Within DD-PBE0, a peroxide center from intrinsic hole trapping in amorphous InGaZnO4 (q = +2) (on atoms within a few Å of an O site at the VBM, initially bonded to Zn (1.87 Å), Zn (1.90 Å) and In (2.06 Å)) (remark: a learned potential made the glass; not checked against measurements, and a related check on crystals missed; one site in one model) is found to have a (2+/0) thermodynamic transition level below the conduction band edge of 2.34 eV and a (2+/0) thermodynamic transition level above the valence band edge of 1.18 eV.